Computed values

We ran PBE+D3(BJ) on TiMoTe₂Se₂ (P6̄m2, No. 187) and found that its atomic volume is 22 Å³/atom.